Q: What does vdW-DF-cx give for ZrPtS$_4$ (space group P2/m) (+6.75% shear strain between [010] and [001])?
A: The energy relative to the unstrained cell is 10.80 meV/atom and the shear stress is 2.612 GPa.

Task: estimate the PET-OMat-S (machine-learned potential) result for TaVN$_2$ (space group P$\bar{6}$) (+5.4% shear strain between [1-100] and [11-20]).
Answer: energy relative to the unstrained cell 12.16 meV/atom and shear stress 6.830 GPa

Q: What does HSE06 give for KRb3Ni2O4 (space group Amm2) (-1.2% biaxial strain in the (001) plane) (remark: doubtful: it includes the strain energy of another functional's geometry)?
A: The energy relative to the unstrained cell is -0.813 meV/atom.

Task: estimate the SevenNet-0 (machine-learned potential) result for MgZn$_4$O$_5$ (space group I$\bar{4}$m2) (-2.25% uniaxial strain along [001], other dimensions held).
Answer: energy relative to the unstrained cell 2.928 meV/atom and uniaxial stress, positive in tension -3.380 GPa

Q: What does PBE give for SrTl (space group Pm-3m) (+2.4% biaxial strain in the (001) plane) (remark: doubtful)?
A: The energy relative to the unstrained cell is 6.872 meV/atom.

Q: What does SevenNet-0 (machine-learned potential) give for Ta$_2$CN (space group P4/nmm) (+3% biaxial strain in the (100) plane)?
A: The energy relative to the unstrained cell is 20.75 meV/atom and the mean in-plane stress, positive in tension is 9.745 GPa.

Q: What does Stillinger-Weber (force field) give for Cd$_2$SSe (space group R3m) (-3% biaxial strain in the (0001) plane)?
A: The energy relative to the unstrained cell is 19.41 meV/atom and the mean in-plane stress, positive in tension is -4.090 GPa.

Q: What does PET-MAD-S 1.6 (machine-learned potential) give for In2BAlN4 (space group I-4) (+2% biaxial strain in the (001) plane)?
A: The energy relative to the unstrained cell is 6.569 meV/atom and the mean in-plane stress, positive in tension is 4.631 GPa.

Task: estimate the PBEsol result for GeSi3O8 (space group Immm) (-1.5% biaxial strain in the (001) plane).
Answer: energy relative to the unstrained cell 10.10 meV/atom and mean in-plane stress, positive in tension -12.87 GPa

Q: What does PBEsol give for β-Na$_3$SbS$_4$ (+4.5% shear strain between [001] and [110])?
A: The energy relative to the unstrained cell is 0.432 meV/atom and the shear stress is 0.165 GPa.

Q: What does PBE give for ScAlO$_3$ (space group C2/m) (+1.6% biaxial strain in the (001) plane)?
A: The energy relative to the unstrained cell is 5.880 meV/atom and the mean in-plane stress, positive in tension is 5.009 GPa.

Task: estimate the SevenNet-0+D3(BJ) (machine-learned potential) result for HfTe$_5$ (space group Cmcm) (-1% biaxial strain in the (010) plane).
Answer: energy relative to the unstrained cell 1.444 meV/atom and mean in-plane stress, positive in tension -0.754 GPa

Q: What does PET-MAD-S 1.6 (machine-learned potential) give for GaAlN2 (space group Pm) (+2.4% biaxial strain in the (010) plane)?
A: The energy relative to the unstrained cell is 15.65 meV/atom and the mean in-plane stress, positive in tension is 9.411 GPa.

Q: What does SevenNet-0 (machine-learned potential) give for SnGe$_2$Si$_2$ (space group Cm) (+1.5% biaxial strain in the (001) plane, other dimensions held)?
A: The energy relative to the unstrained cell is 4.174 meV/atom and the mean in-plane stress, positive in tension is 1.768 GPa.

Q: What does PBE give for K2NaScF6 (space group P4/mmm) (+1.6% biaxial strain in the (110) plane, other dimensions held)?
A: The energy relative to the unstrained cell is 1.667 meV/atom and the mean in-plane stress, positive in tension is 1.496 GPa.

Task: estimate the PET-OMat-S (machine-learned potential) result for Mn2Ir4HgGe (space group R-3m) (-3% biaxial strain in the (0001) plane).
Answer: energy relative to the unstrained cell 27.66 meV/atom and mean in-plane stress, positive in tension -9.691 GPa

Task: estimate the PBE result for Pb6O (space group P-31c) (-3% biaxial strain in the (0001) plane, other dimensions held) (remark: doubtful).
Answer: energy relative to the unstrained cell 14.55 meV/atom

Q: What does r2SCAN give for tiemannite (HgSe) (+4.5% biaxial strain in the (001) plane)?
A: The energy relative to the unstrained cell is 12.01 meV/atom and the mean in-plane stress, positive in tension is 1.428 GPa.

Q: What does PET-OMat-S (machine-learned potential) give for a sheet of SnPt$_3$S$_2$Se$_6$ (-0.8% uniaxial strain along a shortest lattice vector)?
A: The energy relative to the unstrained cell is 0.480 meV/atom and the uniaxial stress, positive in tension is -0.499 N/m.

Q: What does SevenNet-0+D3(BJ) (machine-learned potential) give for Ga$_8$Te$_3$Se$_3$S$_2$ (space group Cm) (+1.5% uniaxial strain along [010])?
A: The energy relative to the unstrained cell is 0.972 meV/atom and the uniaxial stress, positive in tension is 0.791 GPa.

Task: estimate the PBEsol result for orthorhombic ZnSb (space group Pbca) (+1% uniaxial strain along [100]).
Answer: energy relative to the unstrained cell 0.569 meV/atom and uniaxial stress, positive in tension 0.758 GPa

Q: What does Tersoff (force field) give for SiGe (space group R3m) (+0.5% biaxial strain in the (11-20) plane)?
A: The energy relative to the unstrained cell is 0.621 meV/atom and the mean in-plane stress, positive in tension is 0.928 GPa.

Q: What does MEAM (force field) give for FeCoNi (space group P3m1) (+1% biaxial strain in the (0001) plane)?
A: The energy relative to the unstrained cell is 2.382 meV/atom and the mean in-plane stress, positive in tension is 3.301 GPa.

Q: What does rigid-ion Morse (force field) give for Ba$_2$ZrSnO$_6$ (space group P4/mmm) (-3% uniaxial strain along [001], other dimensions held)?
A: The energy relative to the unstrained cell is 14.38 meV/atom and the uniaxial stress, positive in tension is -11.28 GPa.

Q: What does PBEsol give for In2Sb2PAs3 (space group Pmm2) (+3.38% shear strain between [010] and [001])?
A: The energy relative to the unstrained cell is 0.803 meV/atom and the shear stress is 0.344 GPa.

Task: estimate the PET-OMat-S (machine-learned potential) result for thortveitite-type Mg$_2$As$_2$O$_7$ (space group C2/m) (-3% biaxial strain in the (010) plane).
Answer: energy relative to the unstrained cell 10.66 meV/atom and mean in-plane stress, positive in tension -4.652 GPa

Q: What does PBE give for Si$_2$CGe (space group R3m) (+1% biaxial strain in the (0001) plane) (remark: doubtful)?
A: The energy relative to the unstrained cell is 1.242 meV/atom.

Q: What does MACE-MPA-0 (machine-learned potential) give for InAlSb$_2$ (space group P$\bar{4}$m2) (-0.75% biaxial strain in the (001) plane)?
A: The energy relative to the unstrained cell is 0.637 meV/atom and the mean in-plane stress, positive in tension is -0.417 GPa.

Q: What does MACE-MPA-0 (machine-learned potential) give for BaSrTi2O6 (space group Fm-3m) (-0.75% biaxial strain in the (001) plane)?
A: The energy relative to the unstrained cell is 1.499 meV/atom and the mean in-plane stress, positive in tension is -2.560 GPa.

Task: estimate the PBEsol result for Mn$_2$GeMoO$_7$ (space group Cm) (-3% biaxial strain in the (001) plane, other dimensions held) (remark: doubtful).
Answer: energy relative to the unstrained cell 21.10 meV/atom

Q: What does LDA give for CuBS2 (space group I-42d) (+0.5% biaxial strain in the (001) plane)?
A: The energy relative to the unstrained cell is 0.420 meV/atom and the mean in-plane stress, positive in tension is 0.991 GPa.

Q: What does r2SCAN give for a sheet of HfSn$_2$S$_5$Se (-1.5% biaxial strain in its plane)?
A: The energy relative to the unstrained cell is 5.650 meV/atom and the mean in-plane stress, positive in tension is -1.513 N/m.